{"compound": "formation of cyclo[CCHCH(O)CHCH]* and H* from cyclo[CH(O)CHCHCHCH]* on the Ir(100) facet", "method": "harmonic transition-state theory on rev-vdW-DF2", "remark": "this method missed its lab check on barriers", "log10 of the forward rate constant in s⁻¹ (200 °C)": 5.6, "log10 of the forward rate constant in s⁻¹ (300 °C)": 7.0, "log10 of the forward rate constant in s⁻¹ (400 °C)": 7.9, "log10 of the backward rate constant in s⁻¹ (300 °C, per site at unit coverages)": 8.0}